amorphous InGaZnO4 of low density (4.75 g/cm³), O atom (bonded to 1 In, 1 Ga and 1 Zn at 1.84 to 2.08 Å), defect-free, quenched sample 7 by r2SCAN (remark: such values missed their lab check; a learned potential made the glass) → electric quadrupole coupling constant C_Q of the O-17 nucleus 5.55 MHz, EFG asymmetry parameter η 0.73